{"formula": "In₄AgCu₃Hf₄Mg₄", "sg": "#215", "xc": "PET-MAD-S 1.6 (machine-learned potential)", "VRH shear modulus G [GPa]": 32.36, "Young's modulus (Voigt–Reuss–Hill average) [GPa]": 86.43, "C11 [GPa]": 112.7, "C12 [GPa]": 74.91, "C44 [GPa]": 46.37, "Poisson's ratio (Voigt–Reuss–Hill average)": 0.335}